BaCaLa2Pt (P4/mmm)
functional: r2SCAN
reflectance (450 nm): 52 %
reflectance (550 nm): 55 %
reflectance (633 nm): 55 %
reflectance (650 nm): 55 %

trigonal GdSiBr (P-3m1, trigonal)
functional: r²SCAN+rVV10
nearest neighbours (Si–Si): 2.34 Å
nearest neighbours (Gd–Br): 2.96 Å

Ca5AuGa4 (P4/mmm)
functional: r2SCAN
interband ε2 (3 eV): 7.3
interband ε2 (5 eV): 4.4

ScHf2NiIr2Al3 (Amm2)
functional: r2SCAN
electrons per atom (filled shells, Ir 5d): 8.0
band centre from the Fermi level (filled shells, Ir 5d): -3.20 eV
electrons per atom (filled shells, Al 3p): 2.4
band centre from the Fermi level (filled shells, Al 3p): -3.18 eV

MgB9N (R-3m)
functional: r2SCAN
electrons per atom (filled shells, B 2p): 2.3
band centre from the valence band top (filled shells, B 2p): -4.55 eV
electrons per atom (filled shells, N 2p): 4.3
band centre from the valence band top (filled shells, N 2p): -4.89 eV

KTl2CeCl6 (P21/c)
functional: r²SCAN+U
net magnetic moment: 0.10 μB per atom

rhombohedral Sc3MnRh4 (R-3m, rhombohedral)
functional: r2SCAN
absorption of a small sphere in water (400 to 700 nm): 19 μm²/μm³
absorption of a small sphere in water (700 to 1350 nm): 4.7 μm²/μm³

tetragonal CaFe4Ge6 (I-42m, tetragonal)
functional: r2SCAN
plasma frequency: 0.85 eV
rms Fermi velocity: 1.02 ×10⁵ m/s
resistivity times mean free path: 84.1 ×10⁻¹⁶ Ω m²
lowest plasma frequency: 0.74 eV
highest plasma frequency: 0.90 eV
resistivity times mean free path along best axis: 74.0 ×10⁻¹⁶ Ω m²

tetragonal SrCuNb2O6F (I-4m2, tetragonal)
functional: r2SCAN
electrons per atom (filled shells, Cu 3d): 9.7
band centre from the valence band top (filled shells, Cu 3d): -0.87 eV
electrons per atom (filled shells, Nb 4d): 2.6
band centre from the valence band top (filled shells, Nb 4d): -6.10 eV
electrons per atom (filled shells, O 2p): 4.9
band centre from the valence band top (filled shells, O 2p): -4.86 eV

tetragonal Ca6MgAg (I4/mmm, tetragonal)
functional: r2SCAN
colour CIELAB (L*): 86
colour CIELAB (a*): 2
colour CIELAB (b*): 12
colour CIELAB (C*): 12

orthorhombic RaZnH4 (Pnma, orthorhombic)
functional: r²SCAN shifted to the HSE06 gap
refractive index at 589 nm (along a): 2.02
refractive index at 589 nm (along b): 2.01
refractive index at 589 nm (along c): 2.00

Rb2AgAsCl6 (Fm-3m)
functional: r²SCAN+rVV10
volume: 26.9 Å³ per atom

rhombohedral SrGa2Sb2O7 (R32, rhombohedral), 121Sb Mössbauer resonance
functional: r2SCAN
isomer shift against InSb (Sb): -2.01 mm/s
quadrupole coupling (Sb): 15.02 mm/s
field gradient Vzz (Sb): -34.3 ×10²¹ V/m²
field gradient's asymmetry (Sb): 0.00

triclinic C13H16N2O4 (P-1, triclinic)
functional: r²SCAN+rVV10 shifted to the HSE06 gap
calculated onset above band gap: 0.00 eV
onset of direct absorption at 10 per μm: 2.69 eV
direct absorption at 589 nm: 0.00 per μm
efficiency of an ideal solar cell 0.5 μm thick by direct absorption: 9.2 %

triclinic BaAg2RuCl8 (P-1, triclinic)
functional: HSE06
calculated least direct gap: 0.91 eV

orthorhombic VCr2Si (Ama2, orthorhombic)
functional: r2SCAN
volume: 11.8 Å³ per atom